First-principles data

gas-phase dissociative electron attachment e⁻ + Ru(EtCp) → Ru + EtCp⁻ by r2SCAN-D4//ωB97X-D3(BJ) (remark: not checked against measurements; an atom's spin-orbit lowering may be too small) => thermochemical threshold E$_{th}$(0 K) 1.51 eV
second intermediate in the aqueous oxidation of the Si-Si bond of SiH2(OH)-Si(SiH3)3 (a cluster model of silicon) by H2O2, 3 further explicit waters, etchant at 1 mol/L, multistep oxidation; at this point: adduct by ωB97M-V/SMD//B3LYP-D4 => Wiberg bond index (WBI) for the Si-Si bond to the departing group 0.94, IAO partial charge of the central Si 0.84 e, IAO-derived partial atomic charge on the Si being displaced -0.21 e
metal-insulator-metal stack (monoclinic HfO$_{2}$(001), TaN(001) electrodes), O atom (bonded to 2 Hf at 1.98 to 2.19 Å and 1 Ta at 2.09 Å; 3.0 Å from the defect's centre; 2.0 Å into the monoclinic HfO2(001) from the electrode's outer plane) at O on N's site (in the electrode's outer plane) in a stack by r²SCAN (remark: one small model of the interface; the stack has a lower, rebuilt form) => Bader partial charge q of oxygen (ground state) -1.33 e, electron gain on the core-hole atom in bands within about 1 eV of the Fermi level 0.00
α-cristobalite SiO2(101) with 4.9 single silanols per nm², band of the antisymmetric Si-Cl stretch of Cl bonded to Si (mixed with the skeletal bend at Si bonded to three Cl and O; 2 modes per cell) at the reacting site after the step Hf-O-H* + SiCl4 → Hf-O-SiCl3* + HCl (earlier: HfCl4 binds at O-H and loses Cl as HCl, then H2O replaces the grafted group's Cl with OH, releasing HCl (three times)), 1.6 nm² cell by GGA-PBEsol (remark: such values missed their lab check in r2SCAN+rVV10; the product may have lower forms) => harmonic band position averaged over modes with intensities as weights 599 cm^-1
an isolated pair of neutral Zr and Rh atoms, lowest electronic state found, spin-unrestricted by scalar-relativistic CCSD(T) (remark: unlike r2SCAN's) => net number of unpaired spins at a separation of 0.45 Å 1, net number of unpaired spins at a separation of 0.5 Å 1
gas-phase dissociative ionization e⁻ + PH2(iPr) → PH(iPr)⁺ (rearranged) + H + 2 e⁻ by r2SCAN-D4//ωB97X-D3(BJ) (remark: not checked against measurements) => thermochemical threshold E$_{th}$(0 K) 11.11 eV
free-standing ZrO$_{2}$ slab (parent phase: polar orthorhombic Pca21, orientation: (101), cation layers: 4), polar direction c, 37 Å² surface cell with 1 F⁻ attached to the positive face and 1 O exchanged for F on the negative face by r2SCAN+rVV10 (remark: not checked against measurements) => interlayer relaxation between cation layers 1 and 2 relative to the bulk (numbered from the positive polar surface) -12.0 %, interlayer relaxation between cation layers 2 and 3 relative to the bulk (numbered from the positive polar surface) 9.6 %, interlayer relaxation between cation layers 3 and 4 relative to the bulk (numbered from the positive polar surface) -12.4 %
aminated monoclinic HfO2(001), with 3.8 bridging NH2 and 3.8 bridging OH per nm², etch step *Hf + *OH + HCl(g) → *Hf-Cl + H2O(g) (HCl turning OH into H2O), 1.06 nm² cell by ωB97M-V//r2SCAN+rVV10 (remark: not checked against measurements; other bonds change too; the surface is metastable, as it has a lower form) => reverse barrier from the adsorbed products 1.41 eV, overall energy barrier, desorption included (largest energy rise from any state to any later state) 2.28 eV
Si(NH$_{2}$)$_{3}$-NHSiF$_{3}$ + H$_{3}$PO$_{4}$ reaction in water (Si–N bond breaking, silicon nitride cluster model), associative attack at 1 molar etchant, with 3 more water molecules included explicitly by ωB97M-V/SMD//B3LYP-D4 (remark: this method missed its lab check) => G(INT3, adduct) − G(separated reactants) at 25 °C -8.8 kJ/mol, Gibbs free energy of the fourth transition state (Si-N bond cleavage) relative to the separated reactants at 25 °C -5.4 kJ/mol, G(product complex) − G(separated reactants) at 25 °C -55.7 kJ/mol
amorphous Si2N2O, reaction Si-O + H2O → Si-OH + H-O of one molecule with one Si-O bond, at one 1.61 Å bond picked as typical, with the attacked Si bonded to 3 O and 1 N, and the leaving O to 2 Si at an angle of 122° to the bond by r2SCAN+rVV10 (remark: barely checked against measurements; a learned potential made the glass; probably about 0.2 eV too low, to judge by coupled cluster on molecules; the attacked bond doesn't fully break) => transition-state energy relative to the gas-phase molecule and pristine glass 2.32 eV, barrier height from the molecule's lowest-energy configuration adjacent to the bond 2.55 eV
β-Si$_{3}$N$_{4}$(0001) with surface group densities of 6.0 nm⁻² (OH) and 6.0 nm⁻² (NH), reaction O-H* + Ru(dmpd)2 → O-Ru(dmpd)* + Hdmpd (Ru(dmpd)2 = bis(2,4-dimethylpentadienyl)ruthenium), 1.50 nm² supercell by HSE06-D3(BJ)//r2SCAN+rVV10 (remark: r2SCAN+rVV10 missed its lab check on barriers; a lower path may exist; the saddle may be that of another motion; the slab has a lower form) => activation barrier from the adsorbed state 1.15 eV, saddle-point energy relative to the isolated reactants 0.19 eV
adsorbed layer of Ni atoms on Si-terminated NiSi$_{2}$(111), surface cell area 1.15 nm² by optB88-vdW//rev-vdW-DF2 (remark: not checked against measurements; the surface itself rearranges; may be far too high, as forms that rebuild the surface were set aside) => mean energy of formation per adsorbate from Ni(s) at 23.4 per nm² -0.03 eV
Mo_5/(2×2)-O/Ru(0001) (θ_O = 0.25 ML, O at hcp sites), unreacted with the surface by GGA-PBEsol (remark: the same calculation in r2SCAN+rVV10 missed its lab check; a larger cell may hold a lower, longer shape; rests on an intact structure that is metastable against reacting with the surface; the flat form may be barely stable, or a saddle) => energy of the heaped or upright form less the flat-lying form -1.00 eV
gas-phase reaction SiMe(OMe)3 + NH3 → SiMe(NH2)(OMe)2 + MeOH by ωB97M(2)//PBE0-D3(BJ) (remark: not checked against measurements) => molar enthalpy of reaction, Δ_rH_m, at 298 K 48.7 kJ/mol
N3≡Si• dangling bond near the Si$_{3}$N$_{4}$/GaN polar-face interfaces, 5.1 Å into amorphous Si$_{3}$N$_{4}$ from interface 2 (N face, (000$\bar{1}$), of GaN) by HSE (remark: one site in one model; this method missed its lab check) => effective correlation energy U_eff at charge state 0 1.32 eV
the gas-phase dissociative electron attachment e⁻ + RuCpMe(CO) → RuCp(CO)⁻ + CH3 by B2GP-PLYP-D3(BJ)//ωB97X-D3(BJ) (remark: not checked against measurements) => thermochemical threshold E$_{th}$(0 K) 1.21 eV
clean Co(0001), MoOF4 adsorbed, 0.84 nm² slab cell, gas phase at 10 Pa by transition-state theory on optB88-vdW//r2SCAN+rVV10 (remark: not checked against measurements; the adsorbed molecule has a nearly broken bond) => log10 of the equilibrium site occupancy (fraction of sites) by the intact molecule at 250 °C, neglecting reactions -2.0
4H-SiC [P63mc], interstitial Zn, in the lowest form on its migration path by GGA-PBEsol (remark: a rival form or path lies close; not checked against measurements) => V$_{rel}$ (q = 0) 15.0 Å3
zinc-blende indium phosphide [F$\bar{4}$3m], phosphorus interstitial, charge 0, spin 1/2, about Cs symmetry, nucleus: In with 4 P at 2.52 to 2.57 Å, 4.12 Å from the atom with the most spin by PBEsol on HSE06 geometries => Voronoi spin population of the atom 0.007 electrons
CuAl [C2/m], (310) surface, outer planes as cut: Cu/Al/Cu/Al at depths of 0.0/0.2/0.6/0.9 Å, axes: 12.1 × 4.1 × 6.9 Å by RPBE//rev-vdW-DF2 (remark: not checked against measurements) => work function Φ 4.47 eV
H_O in Mo(110)/m-HfO$_{2}$(010)/Mo(110) (O excess of 5.6 nm⁻²), at interface 1, 1.8 Å away from the last atomic plane of the electrode, bonded to 2×Hf and 1×Mo, 9.4×10¹³ cm⁻² by LAK (remark: one site in one model) => number of electrons the electrode gains from the defect, from Bader analysis 0.45, Bader partial charge of H -0.65 e
dissociation of adsorbed N$_{2}$H$_{4}$ into adsorbed NH$_{2}$NH and H on F-precovered Mo(110) (10.7 F atoms per nm²), surface cell area 1.12 nm² by optB88-vdW//rev-vdW-DF2 (remark: not checked against measurements; the layer has a lower arrangement that the search missed) => surface reaction energy ΔE, each adsorbate in its own cell -0.62 eV
pristine TiN(100), MoCl5 adsorbed on a full inhibitor layer of benzotriazole (bound by benzotriazole → C6H4N3* + ½ H2; 5.0 per nm²), less one molecule per cell,, 1.78 nm² supercell by transition-state theory on rev-vdW-DF2//r2SCAN+rVV10 (remark: not checked against measurements; it binds more strongly between the inhibitors; its electronic state is in doubt; the adsorbed precursor is ionized, so this holds only at about one per cell; with estimated vibrations) => Arrhenius E$_{a}$ for molecular desorption at 400 °C 0.77 eV, log10(k$_{des}$/s⁻¹) for molecular desorption at 250 °C 9.4, log10(k$_{des}$/s⁻¹) for molecular desorption at 400 °C 11.1, log10(k$_{des}$/s⁻¹) for molecular desorption at 550 °C 12.1
amorphous InGaZnO$_{4}$ quenched at 270 K/ps, O atom (bonded to 2 Ga and 1 Zn; 3.94 Å from the defect) at an O vacancy holding one H (charge +1; as H on metal; the missing O was bonded to 2 In, 1 Ga and 1 Zn; nearest metals Ga at 1.8 Å, In at 2.2 Å, In at 2.3 Å, Zn at 2.4 Å and In at 3.6 Å) by r²SCAN (remark: such values missed their lab check; a learned potential made the glass) => C_Q(¹⁷O) 5.73 MHz, electric field gradient asymmetry parameter 0.41